Calculated properties

With LAK on r²SCAN geometries, we obtain for an O atom (bonded to 3 In and 1 Zn; 3.42 Å from the defect) at an O vacancy holding one H (charge +1; as H on metal; the missing O was bonded to 2 In and 1 Ga; nearest metals Ga at 1.9 Å, In at 2.0 Å, In at 2.4 Å, Ga at 3.3 Å and Zn at 3.4 Å) in melt-quenched amorphous InGaZnO4 (quench rate 3 K/ps) (remark: such values missed their lab check; a learned potential made the glass) a quadrupole coupling C_Q of ¹⁷O of 2.51 MHz.
With ωB97X-D3(BJ), we obtain for the reactant complex of the gas-phase silylation CuI + SiH4 → Cu(SiH3) + HI (singlet) an entropy at 298 K and 1 bar relative to the separated reactants of -107.2 J/(mol K), a Cu-H distance (additional bond between the two reactants) of 1.63 Å, a Cu-H Mayer bond order (additional bond between the two reactants) of 0.36 and a total Hirshfeld charge on the first reactant's atoms of -0.11 e.
Calculations on the gas-phase reaction Zr(tBu)4 → ZrH(tBu)3 + Me2C=CH2 with PBE0-D3(BJ) yield a magnitude of the transition state's imaginary frequency of 92 cm-1, a C-H distance in the transition state (breaking bond) of 1.995 Å, a Zr-C distance in the transition state (breaking bond) of 2.880 Å and a Zr-H distance in the transition state (forming bond) of 1.855 Å.
Calculations on a substrate-free layer, 1.12 nm thick, parallel to the (111) plane of IrAl [Pm-3m] (thickness 13 atomic layers, two Al-terminated surfaces, T = 300 K, I ∥ [1-21]) with DFT (r2SCAN) (remark: not checked against measurements) yield a ballistic conductance per width (Fermi level shifted by -0.2 eV) of 9.74 G₀/nm, a ballistic conductance per width (Fermi level shifted by -0.1 eV) of 8.99 G₀/nm, a ballistic conductance per width (Fermi level shifted by +0.1 eV) of 7.07 G₀/nm and a ballistic conductance per width (Fermi level shifted by +0.2 eV) of 7.36 G₀/nm.
With rev-vdW-DF2//r²SCAN+rVV10, we obtain for TaCl5 adsorbed on the clean, buckled-dimer Si(100)-p(2×2) surface (coverage 0.85 per nm², reacted: split into TaCl4 (on Si) and Cl (on Si), 1 Ta-Cl bond opened) (remark: the same calculation in r2SCAN+rVV10 missed its lab check; other products may be lower) a reactive adsorption energy from the gas (negative if exothermic) of -2.23 eV.
Calculations on the monocation [Zn(H2PO4)(H2O)5]⁺ in water solution (octahedral, singlet, ligand bound by 1 phosphoryl O, protonated at phosphoryl O ×2; ligand, in any protonation state: phosphate) with B3LYP-D4/C-PCM with no outer waters yield a bond length from Zn to the ligand's phosphoryl O of 2.057 Å, a shortest bond length from Zn to water of 2.135 Å and a longest bond length from Zn to water of 2.167 Å.
Calculations on gaseous SiF3(OCH2CF3) (name: trifluoro(2,2,2-trifluoroethoxy)silane) with B2GP-PLYP-D3(BJ)//ωB97X-D3(BJ) (remark: not checked against measurements; the ion is at best metastable) yield an adiabatic electron affinity of -0.30 eV and an anion vertical detachment energy of 2.45 eV.
With CCSD(T)//ωB97X-D3(BJ), we obtain for the gas-phase dissociative ionization e⁻ + AlH(nBu) → AlH + nBu⁺ (rearranged) + 2 e⁻ (remark: not checked against measurements) a thermochemical threshold energy at 0 K of 8.87 eV.
Calculations on an O atom (bonded to 2 In and 1 Ga; 2.94 Å from the defect) at interstitial H (charge -1; as H on metal; nearest metals Ga at 1.5 Å, Ga at 2.5 Å, In at 2.6 Å, In at 3.0 Å and In at 3.1 Å) in amorphous In-Ga-Zn-O (In:Ga:Zn = 2:2:1) with LAK on r²SCAN geometries (remark: such values missed their lab check; a learned potential made the glass; usually not the lowest form at this charge; includes a lasting rearrangement of the glass) yield a quadrupole coupling C_Q of ¹⁷O of 4.40 MHz.
Calculations on the aqueous cleavage of the Si-O bond of SiF3-OGe(OH)3 (a cluster model of SiGe's oxide) by water (helped by H3PO4) (3 additional explicit H₂O, etchant at 1 mol L⁻¹, associative reaction path) with ωB97M-V/SMD//B3LYP-D4 (remark: this method missed its lab check; in ωB97M-V/SMD it lies below a neighboring minimum, so is no barrier from that side) yield a Gibbs energy of the fifth transition state relative to the separated reactants (H transfer, 25 °C) of 31.4 kJ/mol and a Gibbs energy of the sixth transition state relative to the separated reactants (Si-O breaks, 25 °C) of 30.0 kJ/mol.
With DFT (r2SCAN), we obtain for the Hf_Si-F_O complex in α-quartz SiO2 (charge state +1) (remark: such values missed their lab check) an initial-state O 1s binding-energy shift from the perfect crystal (one atom 3.4 Å from the defect's centre) of 0.63 eV, an initial-state O 1s binding-energy shift from the perfect crystal (one atom 3.7 Å from the defect's centre) of 2.35 eV, an initial-state O 1s binding-energy shift from the perfect crystal (one atom 3.8 Å from the defect's centre, the 3rd highest in value of 3 sorts there) of 0.62 eV, an initial-state O 1s binding-energy shift from the perfect crystal (one atom 3.8 Å from the defect's centre, the 2nd highest in value of 3 sorts there) of 1.28 eV, an initial-state O 1s binding-energy shift from the perfect crystal (one atom 3.8 Å from the defect's centre, the highest in value of 3 sorts there) of 2.18 eV and an initial-state O 1s binding-energy shift from the perfect crystal (one atom 4.2 Å from the defect's centre, the lower in value of 2 sorts there) of 0.45 eV.
With HSEsol, we obtain for the Cd_Al defect in α-Al2O3 [R-3c] (ground-state structure at each charge state q) (remark: not checked against measurements) a relaxation volume (charge 0) of 10.5 Å³.